Calculated properties

HSE06+rVV10 on r2SCAN+rVV10 geometries predicts that single Ta atom on freestanding pristine monolayer 1H-MoSe2 (remark: the same calculation in r2SCAN+rVV10 missed its lab check; a lower state that displaces an atom of the sheet isn't counted) has a depth of the deepest binding site below the free-atom energy (positive if bound) of 4.95 eV. r2SCAN+rVV10//rev-vdW-DF2 predicts that the dissociation of adsorbed Co(CH2CHCH)(CO)3 into adsorbed Co(CO)3 and CH2CHCH on the Si-terminated CoSi2(111) surface (remark: this method puts whole depositions too far uphill) has an energy of reaction with all species adsorbed separately of -0.26 eV. rev-vdW-DF2 gives SiHCl2 adsorbed on Si-terminated TiSi2(111) (Strukturbericht C54) a net QTAIM charge on the adsorbate of -0.45 e, a work function change upon adsorption at one adsorbate per 1.36 nm² of 0.51 eV and a largest harmonic frequency of the adsorbed species of 2088 cm⁻¹. r2SCAN+rVV10 gives HBr/NH-terminated TiN(111), NH filling the next N layer (coverage 1.08 per nm², reacted: split into Br (unbound) and H (on N), 1 Br-H bond opened) (remark: not checked against measurements; an idealized termination; other products may be lower) a reactive chemisorption energy, gas-phase reference (negative = exothermic) of -1.00 eV. ωB97M(2)//PBE0-D3(BJ) gives the gas-phase reaction GaBr3(PMe3) → GaBr3 + PMe3 (remark: this method missed its lab check) a bond dissociation enthalpy at 298 K of 145.0 kJ/mol. PBE0-D3(BJ)//ωB97X-D3(BJ) predicts that H⁻ formation from gaseous CH2FCHF2 by electron-induced ion-pair dissociation, leaving CH2FCF2⁺ (parent molecule: 1,1,2-trifluoroethane) (remark: not checked against measurements) has an E_th (thermochemical, 0 K) of 11.84 eV. r2SCAN ΔSCF on r2SCAN+rVV10 geometries gives an O atom (bonded to C and Si; one of 2 alike) of intact adsorbed Si(OEt)4 on hydroxylated m-HfO2(-111) with terminal and bridging OH coverages of 2.3 and 2.3 nm⁻² (coverage 0.76 per nm²) (remark: not checked against measurements) a ΔBE(O 1s) vs. O bonded to C and Si in TEOS(g) of -1.20 eV, an initial-state part of the O 1s shift (relative to O bonded to C and Si in gaseous Si(OEt)4) of -0.14 eV and a final-state (screening) part of the O 1s shift (relative to O bonded to C and Si in gaseous Si(OEt)4) of -1.06 eV. rev-vdW-DF2 predicts that Mo((CH3)3CN)2(N(CH3)2)(NH) adsorbed on Mo/N-terminated β-Mo2N(001) (remark: the program warned about an electronic state) has a net QTAIM charge on the adsorbate of -1.56 e, a work function change upon adsorption at one adsorbate per 1.62 nm² of -0.83 eV and a largest harmonic frequency of the adsorbed species of 3387 cm⁻¹. scalar-relativistic CCSD(T) predicts that a neutral Ne atom interacting with a neutral Pd atom in vacuum (lowest electronic state found, relative to the separate atoms) (remark: not checked against measurements) has a V(r = 0.6 Å) of 500.9 eV, a V(r = 0.7 Å) of 293.9 eV, a V(r = 0.8 Å) of 180.9 eV, a V(r = 0.9 Å) of 114.4 eV, a V(r = 1 Å) of 72.68 eV and a V(r = 1.1 Å) of 45.91 eV. ωB97M-V//r2SCAN+rVV10 gives the ligand transfer F* + SiCl4 → Cl* + SiFCl3, which hands Cl to a top Al atom (originally bonded to 5 F) on α-AlF3(01-12) at its fivefold site (1.92 nm² cell) (remark: not checked against measurements; the ligand ends on another atom) an overall reaction energy, separated reactants to separated products of -0.21 eV and a product desorption energy of 0.43 eV. DLPNO-CCSD(T)/CBS//B3LYP-D4 plus ωB97M-V/SMD solvation gives the reaction H2O + GeH(SiH3)3 → GeH(OH)(SiH3)2 + SiH4 in aqueous solution (undissociated molecules at 1 mol/L in pure water, no explicit solvent) (remark: checked against only a few measurements) a Δ_rG(25 °C) of 15.1 kJ/mol. ωB97M-V//ωB97X-D3(BJ) predicts that the gas-phase dissociative ionization e⁻ + LaH(OMe)2 → LaH(OMe)⁺ + OCH3 + 2 e⁻ (remark: not checked against measurements) has an E_th (thermochemical, 0 K) of 9.90 eV. ωB97M-V//ωB97X-D3(BJ) gives the gas-phase oxidative addition MoCp2 + CH4 → MoH(CH3)Cp2 (remark: this method missed its lab check on transition metals' reaction enthalpies) a heat of reaction ΔH at 298 K of -9.2 kJ/mol, a free enthalpy of reaction Δ_rG at 100 °C and 1 bar of 53.9 kJ/mol, a free enthalpy of reaction Δ_rG at 200 °C and 1 bar of 70.1 kJ/mol, a free enthalpy of reaction Δ_rG at 300 °C and 1 bar of 85.9 kJ/mol and a free enthalpy of reaction Δ_rG at 400 °C and 1 bar of 101.4 kJ/mol. HSE06 (relaxed in HSE06) predicts that a V_O+2H complex in a-InGaO (In:Ga = 2:1) (mean over sites, Fermi level at the conduction band minimum, against ½O2 and ½H2) (remark: a learned potential made the glass; not checked against measurements) has an E_f (q = +2) of 2.37 eV and an E_f (q = 0) of 4.06 eV. r2SCAN with HSE06 band edges predicts that Al on Si's site in Si2CN4 (space group Aea2) (with chemical potentials relative to the elements of -3.26 eV for Al and -2.98 eV for Si) (remark: the host itself is unstable; the chemical potentials are unsure; not checked against measurements) has a formation energy E_f of the defect with charge -1 for a Fermi level at the top of the valence band of 2.81 eV and a defect formation energy E^f for a mid-gap Fermi level of -0.08 eV. r2SCAN gives an O atom (bonded to 2 In and 1 Zn; to 2 In, 1 Ga and 1 Zn without the defect; 2.53 Å from the defect) at an O vacancy (charge 0; the missing O was bonded to 1 In, 1 Ga and 2 Zn; nearest metals Ga at 1.7 Å, Zn at 1.8 Å, Zn at 2.3 Å, In at 2.4 Å and Zn at 3.2 Å) in amorphous InGaZnO4 (a-InGaZnO4) (remark: not checked against measurements; a learned potential made the glass; with the core hole its sign may differ) an initial-state O 1s core-level binding energy shift relative to the O average in the defect-free film of -0.09 eV and an initial-state contribution to the O 1s binding energy shift, referenced to the same atom with no defect present of -0.05 eV. transition-state theory on r2SCAN+rVV10 gives a single adsorbed cobalt atom on (100)-oriented copper strained 3% in biaxial tension (remark: not checked against measurements) a hop frequency per pathway in the easiest direction at 25 °C of 8.0 s⁻¹, a hop frequency per pathway in the easiest direction at 100 °C of 1800 s⁻¹, a hop frequency per pathway in the easiest direction at 250 °C of 850000 s⁻¹ and a hop frequency per pathway in the easiest direction at 400 °C of 2.6e+07 s⁻¹. r2SCAN on r2SCAN+rVV10 geometries gives an F atom (in C4F3; bonded to C; F-C 1.31 Å; one of 2 alike) of reacted hexafluorobutadiene (split into 3 × F (on Al and Ru) and C4F3 (on Al and Ru)) on bare RuAl(110) surface (coverage 1.00 per nm²) (remark: other products may be lower) a ground-state Bader charge of F of -0.64 e, a Q_Bader of F (final state, incl. core-hole charge) of 0.05 e, an increase in the adsorbate's Bader electron population with the core hole (an overestimate of the charge transfer) of 0.68 and a max–min spread in initial-state F 1s chemical shifts among like atoms of 0.30 eV. PBEsol on r2SCAN geometries predicts that Cu at the Mo position (Cu(Mo)) in orthorhombic Mo2C (space group Pbcn) (rich limits set by the pure elements or spontaneous vacancies, ignoring other compounds) (remark: not checked against measurements) has a defect formation energy of dissolved Cu, Mo-rich chemical potentials, bulk Cu reference of 1.81 eV and a defect formation energy of dissolved Cu, C-rich chemical potentials, bulk Cu reference of 1.50 eV. optB88-vdW//rev-vdW-DF2 predicts that Ru(10-15) with adsorbed cyclo-C(CH2CH3)CH2CH2CH2CH (remark: the same calculation in rev-vdW-DF2 missed its lab check) has an adsorbate binding energy (negative = attractive) of -2.10 eV and a formation energy (reference species: CH4(g), H2(g)) of 3.77 eV. LDA gives Al/F co-substituted rutile TiO2 (1 Ti-site Al and 1 O-site F per 8 f.u.) (lowest arrangement found, (101) film clamped to the lattice of IrO2, space group P1) (remark: not checked against measurements; for one orientation of the dopants) a strain energy relative to the unstrained cell of 5.8 meV per formula unit, a mean of the two in-plane principal stresses (tension taken as positive) of -1.8 GPa, an in-plane strain ε_a imposed through the basal lattice constant (tensile > 0) of -2.15 % and an in-plane strain ε_∥ applied via c (> 0 for tension) of 7.73 %. RPBE on r2SCAN+rVV10 geometries predicts that a single Sb adatom on suspended graphene with a tetravacancy made by removing one C atom and its three neighbours, each of its 6 edge atoms terminated by one H (remark: the same calculation in r2SCAN+rVV10 missed its lab check) has a depth of the deepest binding site below the free-atom energy (positive if bound) of 0.47 eV, a relative energy of the permeation transition state (reference: isolated atom) of 0.95 eV, a relative energy of the deepest site (zero: adatom on pristine sheet) of -0.55 eV and a transition-state energy for passing through the sheet, relative to an adatom on the pristine sheet of 0.87 eV. CCSD(T)//PBE0-D3(BJ) gives the gas-phase reaction Ti(OEt)4 → Ti(OH)(OEt)3 + C2H4 (remark: not checked against measurements) a heat of reaction at 298 K (ΔH, negative if exothermic) of 59.0 kJ/mol. harmonic transition-state theory on optB88-vdW//rev-vdW-DF2 predicts that CH2CHNH2(a) → CHCHNH2(a) + H(a) on the Si-terminated (111) face of NiSi2 (remark: the same calculation in rev-vdW-DF2 missed its lab check on barriers) has a 200 °C forward rate constant, log10(k/s⁻¹) of 2.5, a 300 °C forward rate constant, log10(k/s⁻¹) of 4.7, a 400 °C forward rate constant, log10(k/s⁻¹) of 6.2, a log10(k_rev/s⁻¹) at 300 °C, per site at unit coverages of 2.3 and a log10 of the reaction probability per gas-surface collision at 300 °C of -5.2.